InGaZnO₄ quenched into the amorphous state at 3 K ps⁻¹, O atom (of a hydroxyl; neighbours Ga at 1.90 Å (which has 4 O), Ga at 2.03 Å (5 O); H at 0.978 Å; 0.98 Å from the defect) at interstitial H (charge +1; as a hydroxyl; nearest metals Ga at 2.3 Å, Ga at 2.4 Å, In at 2.6 Å, Ga at 3.0 Å and Ga at 3.0 Å)
functional: HSE06 on r2SCAN geometries
remark: such values missed their lab check; a learned potential made the glass
¹⁷O quadrupolar coupling constant C_Q: 5.59 MHz
quadrupolar asymmetry parameter ηQ: 0.68